{"formula": "trigonal BaCa2P2", "sg": "P-3m1, trigonal", "case": "(10-11)-oriented surface, 14.5 Å thick film", "xc": "vdW-DF2", "calculated bandgap energy [eV]": 1.40}
{"formula": "Ti4V2Co5Ir", "sg": "Cm", "xc": "r2SCAN", "electronic DOS in a window of about ±0.4 eV centered on the Fermi energy [states/eV per atom]": 0.610, "spin polarization around the Fermi energy [%]": 72.17, "max. atomic spin moment ms [μ_B]": 1.487, "E_mix (ref. Ti6Co5Ir and V6Co5Ir, both Immm) [meV/atom]": 1.563}
{"formula": "orthorhombic ScPoBr", "sg": "Pmmn, orthorhombic", "case": "two-dimensional structure, 2-layer slab", "xc": "r2SCAN+D3(BJ)", "conduction band minimum below the vacuum level [eV]": 4.44}
{"formula": "SrInP", "sg": "Pnma", "case": "(100) surface, 14.8 Å film", "xc": "r2SCAN", "electronic DOS in a window of about ±0.2 eV centered on the Fermi energy [states/eV per atom]": 0.393}
{"formula": "orthorhombic Ta5Mo3", "sg": "Pmm2, orthorhombic", "case": "neutral Mo vacancy (next to 4 Mo and 4 Ta), in the molybdenum-rich limit, using a cell of 32 atoms", "xc": "r2SCAN", "formation energy [eV]": 3.82}
{"formula": "monoclinic AuGaS2", "sg": "Cc, monoclinic", "case": "(010)-oriented surface, 8.4 Å thick film", "xc": "HSE06", "average distance from each atom to its closest neighbor [angstrom]": 2.257, "extent of the slab's atomic coordinates along the surface normal [angstrom]": 7.927, "shortest nearest-neighbor distance [angstrom]": 2.148}
{"formula": "tetragonal LaPt2SnP", "sg": "P4/nmm, tetragonal", "case": "(110)-oriented surface, 4.5 Å thick film", "xc": "r2SCAN", "average distance from each atom to its closest neighbor [angstrom]": 2.616, "extent of the slab's atomic coordinates along the surface normal [angstrom]": 2.983, "shortest nearest-neighbor distance [angstrom]": 2.463}
{"formula": "Ti2NbGe", "sg": "P21/m", "xc": "PBEsol", "mean atomic volume [Å^3/atom]": 15.9}
{"formula": "cubic Ti2MoAu", "sg": "Fm-3m, cubic", "case": "(110)-oriented surface, 11.1 Å thick film", "xc": "r2SCAN", "average distance from each atom to its closest neighbor [angstrom]": 2.689, "extent of the slab's atomic coordinates along the surface normal [angstrom]": 8.929, "shortest nearest-neighbor distance [angstrom]": 2.595}
{"formula": "hexagonal MgScAu2Si2", "sg": "P-6m2, hexagonal", "xc": "r2SCAN", "electronic DOS in a window of about ±0.2 eV centered on the Fermi energy [states/eV per atom]": 0.304}
{"formula": "hexagonal LaCo4B", "sg": "P6/mmm, hexagonal", "case": "Ni atom occupying a Co lattice site (6-fold site), 4.17% Ni doping", "xc": "PBEsol+DMFT", "maximum PM-phase persistent d-shell moment [μ_B]": 1.139, "largest unscreened (instantaneous) d-shell local moment [μ_B]": 1.696}
{"formula": "rhombohedral Hf2Ti3Rh", "sg": "R-3m, rhombohedral", "case": "Co atom occupying a Rh lattice site, 1-in-4 replacement", "xc": "r2SCAN", "electronic DOS in a window of about ±0.4 eV centered on the Fermi energy [states/eV per atom]": 1.150}